According to DFT (r2SCAN), the (100) face of MgO₄SiV in P4₁22 (remark: may be polar) has a γ_surf of 1.93 J/m2.
According to r2SCAN+rVV10, LiCaB3As in I4/mmm has a magnetic moment per atom of 0.00 Bohr magnetons per atom.
According to r2SCAN+rVV10, Ge2SiP4 in Pnnm has a ΔHf of -0.04 eV/atom.
At the r2SCAN+DMFT at 600 K with a fixed double counting level, Al₂Cr₄Mn in I4/mmm (double counting: fixed, bands: r2scan, kelvin: 600) shows a magnetic-ion contribution to the states at the poorer edge of the DMFT gap (0 if there is no gap or a wide band sets it) of 0.00 %.
According to DFT (r2SCAN), the (112) face of Co₆PtRh in P4/mmm has a work function Φ of 4.97 eV.
At the DFT (r2SCAN) level, NbO₃Y in P1 shows a volume per atom of 12.9 Å^3/atom.
At the DFT (r2SCAN) level, Fe2Ni4N in Cmmm shows a calculated density of 8.05 g/cm^3, a decomposition energy (negative if stable) of 146 meV per atom, an E_coh per atom of 4.66 eV/atom and a density of states at the Fermi energy of 0.62 per eV per atom.
At the B3LYP level, GeWO4 in Pnna shows a calculated Eg of 3.20 eV.
According to r2SCAN+U, CFeO₄Tl in Pbcm has a volume per atom of 15.4 Å^3/atom.
According to r2SCAN+rVV10, OsTe₄Tm₅ in I4/m has a ΔHf of -1.22 eV/atom.
According to r2SCAN+U+rVV10, O₅Sn₃V in P2₁/c has a calculated density of 5.58 g/cm^3 and a decomposition energy (negative if stable) of 48 meV per atom.
At the r2SCAN+rVV10 level, Al₂CO₅ in P2 shows a ΔHf of -2.56 eV/atom.